DFT-r2SCAN gives LaInWO6 [P312, trigonal] (remark: doubtful) a hole effective mass (harmonic mean over directions) of 2.027 m_0.
DFT-PBEsol gives Na2SeS [P6_3mc, hexagonal] (+0.8% (10-10) biaxial strain) a hole effective mass (harmonic mean over directions) of 0.653 m_0, a strain energy E_s of 0.260 meV/atom and a mean biaxial stress (tension positive) of 0.357 GPa.
DFT (LDA) gives C7H6N2 [P2_1, monoclinic] (remark: doubtful) a hole effective mass (harmonic mean over directions) of 7.227 m_0.
vdW-DF-cx gives K2NiF4-type strontium orthostannate [I4/mmm, tetragonal] (at 6 gigapascals) a hole effective mass (harmonic mean over directions) of 1.317 m_0.
TASK predicts that Zn2GeSiN4 [I-42m, tetragonal] has a hole effective mass (harmonic mean over directions) of 1.170 m_0.
WC predicts that tantalum pentoxide [C2/m, monoclinic] (-0.75% (010) biaxial strain) has a hole effective mass (harmonic mean over directions) of 1.242 m_0.
DFT-r2SCAN predicts that BaAl2TiO6 [R-3, rhombohedral] (remark: doubtful) has a hole effective mass (harmonic mean over directions) of 2.064 m_0.
PBEsol+D3(BJ) gives C18H24N2O4 [P-1, triclinic] (at 2 gigapascals) a hole effective mass (harmonic mean over directions) of 1.468 m_0.
DFT-PBEsol gives magnesium orthosilicate [C2/m, monoclinic] a hole effective mass (harmonic mean over directions) of 4.098 m_0 and a median ħω of optical transitions of 11.81 eV.
TASK gives Ba2ZrPdO6 [Fm-3m, cubic] (remark: doubtful) a hole effective mass (harmonic mean over directions) of 2.355 m_0.
rVV10 predicts that C6H3F3 [C2/c] (at 2 GPa) (remark: doubtful) has a hole effective mass (harmonic mean over directions) of 3.194 m_0.
DFT-r2SCAN gives ScBiS3 [R3c, rhombohedral] (+2% (0001) biaxial strain) (remark: doubtful: two programs disagree under PBEsol) a hole effective mass (harmonic mean over directions) of 1.039 m_0.
rVV10 gives C7H8N4S [P21] (remark: doubtful: the cell isn't fully relaxed) a hole effective mass (harmonic mean over directions) of 3.696 m_0.
r²SCAN+D3(BJ) gives C5H12N2S [P2_1/c, monoclinic] (at 1 gigapascals) (remark: doubtful: two programs disagree under rVV10) a hole effective mass (harmonic mean over directions) of 3.100 m_0.
r²SCAN+D3(BJ) gives Sb2S2Se [R-3m, rhombohedral] (remark: doubtful) a hole effective mass (harmonic mean over directions) of 0.803 m_0.
PBEsol+D3(BJ) predicts that MgZn3Hg2S2Se4 [Cm, monoclinic] has a hole effective mass (harmonic mean over directions) of 0.170 m_0.
r²SCAN+D3(BJ) gives C4H12Br6O4Ta2 [P-1, triclinic] (-4.5% (001) biaxial strain) a hole effective mass (harmonic mean over directions) of 2.683 m_0, a strain energy E_s of 6.306 meV/atom and a mean biaxial stress (tension positive) of -1.791 GPa.
r²SCAN+D3(BJ) predicts that BaAgLiSe2 [Cmme, orthorhombic] (remark: doubtful) has a hole effective mass (harmonic mean over directions) of 0.731 m_0.
DFT-r2SCAN gives Sc4YN5 [I4/m] a hole effective mass (harmonic mean over directions) of 0.357 m_0.
SOGGA predicts that MgNa2SnS4 [P-42m, tetragonal] (in the MgAg2SnS4 lattice) (remark: doubtful) has a hole effective mass (harmonic mean over directions) of 1.869 m_0.
WC predicts that NaLiHfTeO6 [R3, rhombohedral] (remark: doubtful) has a hole effective mass (harmonic mean over directions) of 4.260 m_0.
EV93 predicts that barium metaniobate [Pmma, orthorhombic] (-0.8% (010) biaxial strain) has a hole effective mass (harmonic mean over directions) of 2.242 m_0.
DFT-r2SCAN gives RbVP2O8 [C2/m, monoclinic] (remark: doubtful) a hole effective mass (harmonic mean over directions) of 2.976 m_0.
DFT-PBEsol predicts that Pb2BiNbO6 [C2/m, monoclinic] has a hole effective mass (harmonic mean over directions) of 0.485 m_0 and a median ħω of optical transitions of 4.977 eV.